At the EAM (force field) level, intermetallic TiMo2 (Fmmm) (+1% biaxial strain in the (010) plane) shows a strain-induced change in total energy of 3.612 meV atom⁻¹ and a mean in-plane stress σ∥ (positive = tensile) of 3.506 GPa. At the LAK level, Li2AuSb (F-43m) (+2.4% uniaxial strain along [111]) shows an electronic density of states near the Fermi level (within about 0.2 eV) of 0.062 states/eV per atom, a strain-induced change in total energy of 2.750 meV atom⁻¹ and a uniaxial stress (tension positive) of 1.639 GPa.